First-principles data

## CaFeCoC2 (calcium iron cobalt carbide) (No. 119), (100) facet, film thickness 5.1 Å
GGA-PBEsol results
workfunction: 4.2 eV

## CaAuZn2 (Cmcm), (010) surface, 9.9 Å film
HSEsol results
workfunction: 2.9 eV

## Ti2Pd2AlSb (titanium palladium aluminum antimonide) (No. 122), (110) facet, film thickness 4.3 Å
mBEEF results
workfunction: 4.3 eV

## Rh2Si (rhodium silicide) (No. 62), (100) facet, film thickness 10.7 Å
HSEsol results
workfunction: 4.5 eV

## K2PtAs2 (potassium platinum arsenide) (No. 63), (100) facet, film thickness 12.6 Å
GGA-PBEsol results
workfunction: 2.4 eV

## In2PSb (No. 11), (001) facet, film thickness 10.8 Å
HSE results
remark: doubtful
workfunction: 4.1 eV

## VPdTe4 (Cm), sheet, 1 layer
GGA-PBEsol results
remark: doubtful
workfunction: 4.6 eV

## Rb4Hg2O (rubidium mercury oxide) (No. 12), (010) facet, film thickness 4.2 Å
r2SCAN+D3(BJ)-ATM results
workfunction: 1.9 eV

## MgAg3In3, (0001) film, about 11 Å thick (on the ordered crystal's own axes)
r²SCAN results
workfunction: 4.2 eV

## La3Pt2Ge4 (lanthanum platinum germanide) (No. 12), (010) facet, film thickness 8.7 Å
r²SCAN results
workfunction: 3.7 eV

## Ta-Nb-Cr-Ru compound TaNbCrRu (No. 99), (110) facet, film thickness 10.9 Å
GGA-PBEsol results
workfunction: 4.6 eV

## Ti-Pt-Zn compound Ti2Pt3Zn2 (No. 166), (0001) facet, film thickness 13.2 Å
OFR2 results
workfunction: 4.4 eV

## Hf-Ni-Zn-In compound Hf2Ni4ZnIn, (10-10)-oriented film, approx. thickness 7 Å, Pt instead of the outermost Ni
r²SCAN results
workfunction: 4.5 eV

## Ba-Sr-Pd compound BaSr3Pd (No. 107), (100) facet, film thickness 9.1 Å
BLYP results
workfunction: 1.0 eV

## Ru-Co compound Ru2Co (No. 187), (11-20) facet, film thickness 6.6 Å
HSE results
remark: doubtful
workfunction: 4.3 eV

## Sc-Ni-Al compound ScNiAl2, (001)-oriented film, approx. thickness 13 Å, Ga instead of the outermost Al
r²SCAN results
workfunction: 4.3 eV

## PdNb2Te6 (palladium niobium telluride) (No. 12), atomically thin sheet, N = 2 layers
optB88-vdW results
workfunction: 4.9 eV

## C3Si2W (No. 44), (100) facet, film thickness 9.1 Å
r2SCAN+SOC results
workfunction: 4.8 eV

## Hf2ZrTiN4 (hafnium zirconium titanium nitride) (No. 156), (11-20) facet, film thickness 4.6 Å
SOGGA results
workfunction: 3.6 eV

## Sc6In2N (Fm-3m), (111) surface, 5.1 Å film
HISS results
workfunction: 4.2 eV

## Ta2CrSe6 (C2/m), sheet, 2 layers
DFT-LDA results
workfunction: 5.3 eV

## FePt2Au (R-3m), (11-20) surface, 8.3 Å film
r2SCAN+rVV10 results
workfunction: 4.9 eV

## VInF3 (C2/m), (010) surface, 8.0 Å film
GGA-PBEsol results
workfunction: 3.8 eV

## Ti3Ga, (111) film, about 9 Å thick
GGA-PBEsol results
workfunction: 4.4 eV

## Zr-Mn compound Zr4Mn (No. 87), (100) facet, film thickness 11.7 Å
GGA-PBEsol results
workfunction: 3.5 eV

## filled beta-Mn-type Mo3NPd2, (001) facet, film thickness 6.8 Å
GGA-PBEsol results
workfunction: 4.5 eV

## COTi2, (110)-oriented film, approx. thickness 8 Å, Mn instead of the outermost Ti
GGA-PBEsol results
workfunction: 4.7 eV

## Mg2LaAs2 (magnesium lanthanum arsenide), (10-11)-oriented film, thickness t ≈ 10 Å (ordered-cell indices), Sb substitution at the outermost As sites
HISS results
workfunction: 4.8 eV

## MnBiO4 (manganese bismuth oxide), (110)-oriented film, thickness t ≈ 8 Å (ordered-cell indices), S substitution at the outermost O sites
r²SCAN results
workfunction: 5.7 eV

## Sc-Au-In compound Sc5Au4In (No. 123), (101) facet, film thickness 9.9 Å
DFT-LDA results
workfunction: 3.9 eV

## ZrIrP (zirconium iridium phosphide) (No. 62), (100) facet, film thickness 16.2 Å
HSE results
workfunction: 4.6 eV

## Nb10Ge7 (niobium germanide) (No. 162), (11-20) facet, film thickness 7.8 Å
r²SCAN results
workfunction: 4.1 eV